First-principles data

Within GGA-PBEsol, Y3LaO6 (No. 146) (-1% (0001) biaxial strain) is found to have a lattice constant a of 5.799 Å, a c-axis lattice parameter of 15.19 Å, a calculated density of 5.648 g/cm^3, an average nearest-neighbor distance of 2.226 Å, a d_min(O–first shell) of 2.205 Å and a maximum first-shell bond length around oxygen of 2.535 Å.

BiSbS3 (No. 12) was studied in PBE+D3(BJ), where its lattice constant a equals 14.22 Å, its unit-cell edge length b equals 3.842 Å, its c-axis lattice parameter equals 8.825 Å, its calculated density equals 5.895 g/cm^3, its average nearest-neighbor distance equals 2.569 Å and its lattice parameter β (conventional cell) equals 93.61 degrees.